Simulation summary

Formula & Symmetry & Theory & Result \\
\hline
CrTi5B9 & Cmcm & r2SCAN & formation energy -0.97 eV/atom \\
Cu2NiLa & Pmma & r2SCAN+rVV10 & shear modulus 31 GPa; Young's modulus 84 GPa \\
Ta2NiO4Se2 & Pm & r2SCAN+rVV10 & volume 14.9 Å³/atom \\
Mn4ScSi2 & P4_2/mnm & r2SCAN & formation energy -0.42 eV/atom \\
ZnCoVTi2Si & Pc & r2SCAN & formation energy -0.44 eV/atom \\
Fe3(OH)9·H2O & R3 & r2SCAN+U+rVV10 & gain of a non-collinear order over the lowest collinear one 9.6 meV per magnetic atom; gain of a non-collinear order with the crystal held 10.4 meV per magnetic atom; gain of a non-coplanar order over the lowest flat or collinear one 0.0 meV per magnetic atom; gain of the lowest order found, collinear or not, over the try's own 9.6 meV per magnetic atom; angle between the nearest spins that lie on no one line 120 °; net moment per magnetic atom with spins free to turn 0.00 μB \\
Ru3FeMg3Sb2TeO20 & Cmm2 & r2SCAN & shear modulus 89 GPa; Young's modulus 228 GPa \\
Ga2ZrO5 & P21/c & r2SCAN & density 6.17 g/cm³; energy above competing phases 60 meV/atom; cohesive energy 5.84 eV/atom \\